Compound  Symmetry  Theory  Calculated electronic band gap [eV]
Li2O3Pa  Cmmm, orthorhombic  HSE06  1.58